DFT results

Compound & Case & Method & Remark & Zinc-67 quadrupolar coupling C_Q [MHz] \\
\hline
low-density amorphous structure of InGaZnO$_4$ at 5.24 grams per cubic centimetre & Zn atom (bonded to 3 O and 1 H; to 4 O without the defect; 1.72 Å from the defect) at an O vacancy holding one H (charge -1; as H on metal; the missing O was bonded to 1 In, 1 Ga and 1 Zn; nearest metals Ga at 1.7 Å, Zn at 1.9 Å, Zn at 2.9 Å, In at 3.2 Å and In at 3.6 Å) & LAK on r2SCAN geometries & such values missed their lab check; a learned potential made the glass; it may ionize in a larger cell; metals trap two of the electrons, and in HSE06 such forms are almost never as stable as charge +1 & 26.1 \\